Simulation summary

Q: What does transition-state theory on r2SCAN+rVV10 give for the reaction O-H* + Ru(tmm)(CO)3 → O-Ru(CO)3(tmm·H)* (Ru(tmm)(CO)3 = tricarbonyl(trimethylenemethane)ruthenium) at a full inhibitor layer of (3-aminopropyl)triethoxysilane (bound by APTES + H* → SiC7H18NO2* + C2H6O; 1.4 per nm²) on OH-terminated amorphous SiO2 (4.1 OH nm⁻²) (1.45 nm² cell, gas at 10 Pa) (remark: not checked against measurements; an unconfirmed saddle; one patch of a glass that a learned potential made; the slab has a lower form; with estimated vibrations)?
A: The log10 of the attempt frequency for reaction from the adsorbed state in s⁻¹ at 250 °C is 11.9 and the log10 of the rate constant from the adsorbed state in s⁻¹ at 250 °C is -6.7.

Task: estimate the transition-state theory on r2SCAN+rVV10 result for the reaction [C6H17N2Si]* + HfCp2Cl2 → Cl* + [C6H17N2Si]Hf(C5H5)2Cl* (HfCp2Cl2 = dichlorobis(cyclopentadienyl)hafnium) at a full inhibitor layer of bis(dimethylamino)dimethylsilane (bound by SiMe2(NMe2)2 → SiC6H17N2* + ½ H2; 1.9 per nm²) on bare Ru(0001) (1.57 nm² cell, gas at 10 Pa) (remark: not checked against measurements; from a constrained structure, not a true saddle; the true top may be higher; with estimated vibrations).
Answer: log10 of the attempt frequency for reaction from the adsorbed state in s⁻¹ at 250 °C 11.6 and log10 of the rate constant from the adsorbed state in s⁻¹ at 250 °C -7.1